Calculated properties

Within r²SCAN with HSE06 band edges, the point defect Sr_Si in diamond cubic elemental silicon is found to have an unpaired electron count at charge -2 of 0.00.
DyCrO4 (space group I4122) was studied in r²SCAN+U, where its square root of the c-axis mean-square displacement (MSD) of Dy at 298 K equals 0.061 Å, its root-mean-square displacement of dysprosium perpendicular to the c axis at 298 K equals 0.071 Å, its square root of the c-axis mean-square displacement (MSD) of Cr at 298 K equals 0.057 Å, its root-mean-square displacement of chromium perpendicular to the c axis at 298 K equals 0.070 Å, its square root of the c-axis mean-square displacement (MSD) of O at 298 K equals 0.082 Å and its root-mean-square displacement of oxygen perpendicular to the c axis at 298 K equals 0.100 Å.
the TiN (001)/C40-structured TaSi2 (0001) interface was studied in r²SCAN+rVV10, where its Young–Dupré contact angle equals 44 degrees.
HoTl2RbBr6 (space group R3) was studied in HSE06 hybrid DFT (remark: 4f levels left out), where its computed band gap with SOC equals 4.36 eV and its computed spin-orbit-corrected direct band-gap energy equals 4.48 eV.
The 197Au Mössbauer spectrum of Sr8RhAu2 (space group C2/m) was studied in r2SCAN meta-GGA, where its quadrupole splitting (QS) at the Au site equals -1.28 mm/s, its Au-site Vzz equals -12.0 ×10²¹ V/m² and its gold electric field gradient (EFG) asymmetry parameter equals 0.24.
Within r2SCAN meta-GGA, the 197Au Mössbauer spectrum of AuCuSrSi2 (space group I-4m2) is found to have a quadrupole splitting (QS) at the Au site of -0.37 mm/s, an Au-site Vzz of -3.51 ×10²¹ V/m² and a gold electric field gradient (EFG) asymmetry parameter of 0.00.
Within r2SCAN meta-GGA, InZnTiHf (space group P4mm) is found to have a Curie temperature of 151 K, a mean-field critical temperature of 264 K and a Weiss constant θ of 264 K.
Within r2SCAN meta-GGA, the 193Ir Mössbauer spectrum of IrSnLi4O6 (space group C2) is found to have a quadrupole splitting (QS) at the Ir site of -4.83 mm/s, an Ir-site Vzz of -31.3 ×10²¹ V/m² and an iridium electric field gradient (EFG) asymmetry parameter of 0.07.
Within r²SCAN+rVV10, BaZn (space group P63/mmc) is found to have a worst-axis resistivity scaling figure of merit ρ0 × λ of 41.7 ×10⁻¹⁶ Ω m² and a spin polarization of the current of 14 %.
Within HSE06+SOC, holes in protactinium(V) chloride (space group C2/c) is found to have a peak thermoelectric power factor per relaxation time at room temperature of 6.0 ×10¹⁰ W/(m K² s), a peak thermoelectric power factor per relaxation time at 600 K of 9.5 ×10¹⁰ W/(m K² s) and a peak thermoelectric power factor per relaxation time at 900 K of 12 ×10¹⁰ W/(m K² s).
Within r2SCAN meta-GGA, the 193Ir Mössbauer spectrum of IrFrO3 (space group P6_3/mmc) is found to have a quadrupole splitting (QS) at the Ir site of 0.64 mm/s, an Ir-site Vzz of 4.15 ×10²¹ V/m² and an iridium electric field gradient (EFG) asymmetry parameter of 0.00.
The 193Ir Mössbauer spectrum of PdIrZr3 (space group Cmcm) was studied in r2SCAN meta-GGA, where its quadrupole splitting (QS) at the Ir site equals -1.18 mm/s, its Ir-site Vzz equals -7.60 ×10²¹ V/m² and its iridium electric field gradient (EFG) asymmetry parameter equals 0.23.